{"compound": "amorphous In-Ga-Zn oxide (In:Ga:Zn = 1:3:6)", "system": "O atom (bonded to 4 Zn; 2.86 Å from the defect) at an O vacancy holding one H (charge +1; as H on metal; the missing O was bonded to 2 Ga and 2 Zn; nearest metals Ga at 1.8 Å, Ga at 2.3 Å, Zn at 2.3 Å, Zn at 2.5 Å and Zn at 3.2 Å)", "method": "DFT (r2SCAN)", "remark": "not checked against measurements; a learned potential made the glass; without the cell's charged background, about 0.2 eV higher per unit of positive charge; with the core hole its sign may differ", "initial-state O 1s core-level binding energy shift relative to the O average in the defect-free film [eV]": -0.57, "initial-state O 1s core-level binding energy shift relative to the same atom in the defect-free structure [eV]": 0.01}
{"compound": "monoclinic ZrO2", "system": "(Mg_Zr–H_i) defect complex, C1-symmetric defect with net charge -1", "method": "DFT (r2SCAN)", "H-O bond distance at the defect site [Å]": 0.989, "H···O distance from the defect H atom to the nearest acceptor it points toward [Å]": 1.753, "total spin magnetic moment [Bohr magnetons]": 0}
{"compound": "silanol-terminated SiO2 (α-cristobalite, (101) face) with 4.9 single ≡Si–OH sites per nm²", "system": "C atom (in C7H12HfNO; bonded to 3 H and N; one of 2 alike) of the adsorbed product of the step O-Hf(C5H5)(NMe2)2* + H2O → O-Hf(C5H5)(NMe2)(OH)* + HNMe2 (earlier: HfCp(NMe2)3 binds at O-H and loses NMe2 as HNMe2), adsorbed at an areal density of 0.61/nm²", "method": "r2SCAN ΔSCF on r2SCAN+rVV10 geometries", "remark": "not checked against measurements; the product may have lower forms", "BE(C 1s) − BE(C 1s of C bound to 3 H and one N in gas-phase HfCp(NMe2)3) [eV]": 0.27, "initial-state term of the carbon 1s core-level shift (CLS), taking carbon bonded to 3 H and N in an isolated (C₅H₅)Hf[N(CH₃)₂]₃ molecule as zero [eV]": 0.69, "C 1s binding energy shift due to final-state effects (reference: C attached to 3 H and one N in an isolated CpHf(NMe2)3 molecule) [eV]": -0.42}
{"compound": "AlAs", "system": "Zn_i center", "method": "DD-RSH-CAM", "remark": "a lower state may be missing; a charge may not be stable; this method missed its lab check", "(2+/+) CTL above the VBM [eV]": 1.44, "(2+/+) CTL below the CBM [eV]": 0.79, "(+/0) CTL above the VBM [eV]": 1.48, "(+/0) CTL below the CBM [eV]": 0.75}
{"compound": "one adsorbed Fe atom on an Cu(111) substrate", "method": "DFT-PBEsol", "remark": "the same calculation in r2SCAN+rVV10 missed its lab check on metal adatoms", "Ead, free-atom reference (negative for exothermic adsorption) [eV]": -3.252}
{"compound": "interstitial H near the Si(001)/Si4O5N2 interface", "system": "bonded to 1 N (charge +1) or 1 Si (charge -1), 0.1 Å into Si from interface 1", "method": "DFT (r2SCAN)", "remark": "one site in one model; the same calculation in HSE06 missed its lab check", "effective correlation energy U_eff at charge state 0 [eV]": -0.81}
{"compound": "sapphire (Al2O3)", "system": "Hf_Al center, direction-averaged, q = +1, n_def = 1e20 cm⁻³, carrier-phonon scattering not included", "method": "r2SCAN + T-matrix and Boltzmann transport", "remark": "this method missed its lab check on dopants that give free carriers; the defect's scattering is probably a little low; may not be converged in the phonon mesh", "lattice contribution to thermal conductivity at 300 K including boundary scattering with Lb = 20 nm [W m-1 K-1]": 11.0, "lattice contribution to thermal conductivity at 300 K including boundary scattering with Lb = 100 nm [W m-1 K-1]": 16.4, "lattice contribution to thermal conductivity at 300 K including boundary scattering with Lb = 1000 nm [W m-1 K-1]": 22.2}
{"compound": "β-Si3N4(0001) with 6.0 NH2 and 6.0 NH per nm²", "system": "band of the umbrella of CH3 bonded to Si (2 modes per cell) at the reacting site after the step N-H* + SiMe2(NMe2)2 → N-SiMe2(NMe2)* + HNMe2, 1.5 nm² cell", "method": "DFT-PBEsol", "remark": "such values missed their lab check in r2SCAN+rVV10; the product may have lower forms", "intensity-weighted harmonic frequency ΣI_iω_i/ΣI_i [cm^-1]": 1205}